First-principles data

PBEsol predicts that cubic Nb$_6$TaZn in Pm-3 has a near-Fermi-level density of states (DOS, window half-width ≈ 0.2 eV) of 1.103 states/eV per atom, a Voigt–Reuss–Hill shear modulus of 57.26 GPa, a Young's modulus E in the Hill approximation of 155.2 GPa, an elastic tensor component C$_{11}$ of 258.9 GPa, an elastic tensor component C$_{12}$ of 139.6 GPa and an elastic tensor component C$_{44}$ of 55.71 GPa.
r²SCAN gives PtSi2 in Fm-3m a lattice parameter a of 5.764 angstrom, a ρ of 8.716 g/cm^3, an average distance from each atom to its closest neighbor of 2.496 angstrom and a mean separation ⟨d⟩ between silicon and its 4 closest neighbors of 2.496 angstrom.